Computed values

Calculations on Tl2OsBr4Cl2 in C2/m with r2SCAN+rVV10 yield a band centre from the valence band top (filled shells, Br 4p) of -2.79 eV, an electrons per atom (filled shells, Cl 3p) of 5.3 and a band centre from the valence band top (filled shells, Cl 3p) of -3.57 eV.

Calculations on Mn4CrSe8 in R-3m with r²SCAN yield a states at the Fermi level of 0.30 per eV per atom.

Calculations on C11H17ClO3Pd in P-1 with r2SCAN+rVV10 yield a calculated least direct gap of 2.30 eV.

With r2SCAN+rVV10, we obtain for triclinic Cl8H2KPd in P-1 an effective density of valence states at 300 K of 2e+20 per cm³, a distance to the next valence band of its spin of 0.08 eV and a distance to the valence top of the other spin of 0.12 eV.

With r²SCAN, we obtain for Fe2Pd9In in P4/mmm an energy of formation of -0.26 eV per atom.

Calculations on W2Mo8Cr in C2/m with r²SCAN yield an energy of formation of 0.05 eV per atom.

With r2SCAN shifted to the HSE06 gap, we obtain for monoclinic AuO8RhS2 in C2/m a refractive index at 589 nm (at 39° from c) of 1.97, a refractive index at 589 nm (along b) of 2.01 and a refractive index at 589 nm (at 47° from a) of 2.15.

With r²SCAN, we obtain for KNaSn2F6 in R3 a volume of 18.4 Å³ per atom.

Calculations on tetragonal Ge2MnO6 in P4_2/mnm with r2SCAN+U yield a field gradient Vzz (Mn) of -1.31 ×10²¹ V/m², a field gradient's asymmetry (Mn) of 0.13, a quadrupole coupling size (Mn) of 10.4 MHz, a highest NQR line (Mn) of 3.11 MHz, a field gradient Vzz (Ge) of -3.14 ×10²¹ V/m² and a field gradient's asymmetry (Ge) of 0.60.

Calculations on SrTeO4 in C2/c with HSE06 yield a calculated least direct gap of 3.45 eV, a calculated band gap with spin-orbit coupling of 3.42 eV and a calculated least direct gap with spin-orbit coupling of 3.46 eV.

With r²SCAN, we obtain for MgCrO4 in C2/m a shear modulus of 42.9 GPa, a Young's modulus of 112 GPa, a Poisson ratio of 0.30, a density of 3.15 g/cm³, a hydrostatic bulk modulus of 94.5 GPa and a universal anisotropy index of 1.2.

Calculations on cubic MgNiPdY in F-43m with r²SCAN yield a unscreened plasma energy of free electrons of 5.86 eV, a lowest plasmon of 12.82 eV, a plasmonic quality −ε1/ε2 at 633 nm of 0.90, a sunlight absorbed by an opaque piece of 30 %, a daylight through a 10 nm film of 44 % and a mean interband ε2 from 800 to 2500 nm of 22.

Calculations on ZnSnP4O12 in C2/c with r2SCAN shifted to the HSE06 gap yield an onset of direct absorption at 1 per μm of 5.22 eV, a calculated onset above band gap of 0.30 eV, an onset of direct absorption at 10 per μm of 5.63 eV, a direct absorption at 589 nm of 0.00 per μm and an efficiency of an ideal solar cell 0.5 μm thick by direct absorption of 0.0 %.

With r²SCAN, we obtain for La2CuIn8 in P4/mmm an absorption of a small sphere in water (400 to 700 nm) of 15 μm²/μm³ and an absorption of a small sphere in water (700 to 1350 nm) of 3.4 μm²/μm³.

With r2SCAN+rVV10, we obtain for triclinic C12H15ClN2OS in P-1 an elastic constant (C11) of 17.3 GPa, an elastic constant (C12) of 5.8 GPa, an elastic constant (C13) of 9.6 GPa, an elastic constant (C22) of 19.2 GPa, an elastic constant (C23) of 9.7 GPa and an elastic constant (C33) of 28.1 GPa.

With r²SCAN, we obtain for orthorhombic Ir5TaTi6 in Immm a mean Bader charge (Ti) of 1.45 e, a mean Bader charge (Ta) of -0.22 e and a mean Bader charge (Ir) of -1.70 e.